First-principles data

According to DFT-PBEsol, Tl₂ScAlF₈ (space group I4/mmm) (remark: doubtful: the cell and its end members may not have kept one structure) has an energy relative to the composition-weighted average of TlAlF₄ and TlScF₄ in their P4/mmm forms of -8.323 meV/atom.